Simulation summary

When aqueous [CoCl4(H2O)2]⁻ (octahedral, singlet) is calculated with B3LYP-D4/C-PCM with no outer waters (remark: a closed shell was kept, though an open one is lower; a structure keeps a stray imaginary mode), the shortest bond distance d(Co–Cl) is 2.249 Å, the longest Co–Cl bond distance is 2.292 Å and the Co–OH2 bond length is 2.002 Å.